DFT results

Q: What does r2SCAN+D3(BJ) give for TaNbO2I6 in Cm?
A: The mean distance from Nb to its 2 nearest neighbours is 1.935 Å and the mean distance from Ta to its 2 nearest neighbours is 1.935 Å.